Computed values

According to r2SCAN, BeRh2P2 (P42/nmc) has a formation energy of -0.46 eV/atom.
At the vdW-DF-cx level, Sn2LiSb2 (R-3m) shows a formation energy of -0.16 eV/atom.
At the HSE06, on the structure from r²SCAN+rVV10, of the electrons alone, at long wavelengths level, Cu2ZnSiSe4 (Pc) shows a refractive index in HSE06 of 2.658 and a birefringence in HSE06 of 0.040.
At the r²SCAN, of the electrons alone, at long wavelengths level, Nb2PdO6 (Immm) shows a refractive index of 2.736 and a birefringence of 0.446.
At the HSE06 level, BaPoO3 (R-3c) shows a formation energy of -1.76 eV/atom.
According to HSE06, Nb3Ba2NaO10 (I-4m2) has a calculated least direct gap of 3.20 eV.
At the the Bethe-Salpeter equation (on r²SCAN's bands) level, RhInAg2F8 (P-1) shows a binding energy of the lowest singlet exciton by the Bethe-Salpeter equation of 2.594 eV, a separation of the first bright exciton from the lowest singlet of 2038 meV, a total oscillator strength of the first bright exciton of 0.43 per nm³, a best-polarised oscillator strength of the first bright exciton of 1.3 per nm³ and a height of the lowest singlet exciton above the lowest triplet of 601.4 meV.
At the r2SCAN level, TiRb4O4 (I-4) shows a hole mass in the heaviest direction of 18.96 mₑ, a holes' distance to the next band at their edge of 0.06 eV, an electrons' least distance to the next band, among the states near their edge of 2.76 eV and a holes' least distance to the next band, among the states near their edge of 0.00 eV.
At the r2SCAN level, KGeIO6 (P312) shows a field gradient Vzz at K of -2.75 10²¹ V/m², an asymmetry η of the gradient at K of 0.00, a quadrupole resonance frequency of ³⁹K of 2.00 MHz and a quadrupole coupling of ³⁹K of 4.00 MHz.
According to PBEsol, AgSc4C2I (P-6m2) has a magnetic moment of 0.00 μB/atom.
According to anisotropic Eliashberg theory in PBEsol, Zr2NaSe3 (P-6m2) has a superconducting temperature by anisotropic Eliashberg theory of 1.0 K.
At the r2SCAN level, WLi3O3N (Pmn21) shows a formation energy of -1.99 eV/atom.
According to HSE06 with spin-orbit coupling, TaSbBrF7 (P1) has a spin splitting at the conduction edge in HSE06 of 206 meV, a band gap with spin-orbit coupling in HSE06 of 4.74 eV, a spin splitting at the valence edge in HSE06 of 176 meV, an excess of the least direct gap over the band gap with spin-orbit coupling in HSE06 of 0.01 eV and a valley splitting of the valence edge in HSE06 of 176 meV.
At the r2SCAN level, La2Th (P-3m1) shows a volume of 35.3 Å³/atom.
According to PBEsol, at 300 K with vibrations, HgInSbTe (Pmm2) has a volume at 300 K with vibrations by PBEsol of 35.01 Å³ per atom.
At the r2SCAN level, rock-salt ZrSe (Fm-3m) shows a volume of 20.5 Å³/atom.